DFT results

Hg3Al2Se6 [R3] / HSE06 / density 6.081 g/cm³ / mean distance to the nearest neighbour 2.467 Å / lattice constant a 7.300 Å / lattice constant c 20.05 Å / mean distance from the Hg site to its 4 nearest neighbours 2.667 Å
C2H6S6 [P21/c] / r2SCAN+D3(BJ) / density 1.602 g/cm³ / mean distance to the nearest neighbour 1.416 Å / lattice constant a 8.594 Å / lattice constant b 3.912 Å / lattice constant c 14.48 Å / β of the conventional cell 108.7 °
Fe2PbSi [P4/mmm] / PBEsol / density 9.743 g/cm³ / mean distance to the nearest neighbour 2.516 Å / lattice constant a 2.983 Å / lattice constant c 6.648 Å / mean distance from the Pb site to its 14 nearest neighbours 3.050 Å
Al3CoRu2 [P4/mmm, tetragonal] / PBEsol / density 7.506 g/cm³ / mean distance to the nearest neighbour 2.529 Å / lattice constant a 2.938 Å / lattice constant c 8.768 Å / mean distance from the Ru site to its 14 nearest neighbours 2.723 Å
stannite SnCoAg2S4 / r2SCAN / density 4.826 g/cm³ / mean distance to the nearest neighbour 2.374 Å / lattice constant a 5.458 Å / lattice constant c 12.05 Å / mean distance from the Co site to its 4 nearest neighbours 2.296 Å
In3Au2Pt6Pd [P3m1, trigonal] / PBEsol / density 16.91 g/cm³ / mean distance to the nearest neighbour 2.717 Å / lattice constant a 4.500 Å / lattice constant c 11.29 Å / mean distance from the Pt site to its first shell of neighbours 2.848 Å
BaCu2BiSb [Pmmn] / r2SCAN / density 8.022 g/cm³ / mean distance to the nearest neighbour 2.840 Å / lattice constant a 4.749 Å / lattice constant b 4.762 Å / lattice constant c 10.89 Å / mean distance from the Cu site to its first shell of neighbours 2.864 Å
WNb2Hf2C5 [R3m, rhombohedral], R3m ordering, 30% unlike pairs / r2SCAN / density 11.37 g/cm³ / mean distance to the nearest neighbour 2.243 Å / lattice constant a 3.192 Å / lattice constant c 78.13 Å
Ni2MgSrSi2 [P-3m1, trigonal] / r2SCAN / density 4.524 g/cm³ / mean distance to the nearest neighbour 2.555 Å / lattice constant a 4.106 Å / lattice constant c 7.178 Å / mean distance from the Ni site to its 7 nearest neighbours 2.471 Å
TiMo2Se6 [P-31m, trigonal] / r2SCAN+rVV10 / density 6.289 g/cm³ / mean distance to the nearest neighbour 2.533 Å / lattice constant a 5.862 Å / lattice constant c 6.332 Å / mean distance from the Mo site to its 6 nearest neighbours 2.552 Å
V7Mo [I4/mmm] / r2SCAN / density 6.926 g/cm³ / mean distance to the nearest neighbour 2.572 Å / lattice constant a 4.254 Å / lattice constant c 11.99 Å / mean distance from the V site to its first shell of neighbours 2.722 Å
MoHf2SiC4 [P3m1, trigonal], P3m1 ordering, 10% unlike pairs / r2SCAN / density 8.030 g/cm³ / mean distance to the nearest neighbour 2.023 Å / lattice constant a 3.350 Å / lattice constant c 22.51 Å
TiO [F-43m, cubic] / r2SCAN / density 4.302 g/cm³ / mean distance to the nearest neighbour 2.001 Å / lattice constant a 4.620 Å / shortest distance from Ti to another atom 2.001 Å; vs lab value: TiO (phase not stated): density 4.93 g/cm³
NaBrF2 [R-3m, rhombohedral] / PBEsol / density 3.216 g/cm³ / mean distance to the nearest neighbour 2.088 Å / lattice constant a 3.767 Å / lattice constant c 17.75 Å / mean distance from the Na site to its 6 nearest neighbours 2.381 Å
In2BPAs2 [Pm, monoclinic] / r2SCAN / density 5.192 g/cm³ / mean distance to the nearest neighbour 2.280 Å / lattice constant a 7.603 Å / lattice constant b 3.864 Å / lattice constant c 9.187 Å / β of the conventional cell 93.38 °
ZrB2C [R-3m, rhombohedral] / PBEsol / density 5.261 g/cm³ / mean distance to the nearest neighbour 1.710 Å / lattice constant a 6.425 Å / lattice constant c 9.921 Å / mean distance from the Zr site to its first shell of neighbours 2.578 Å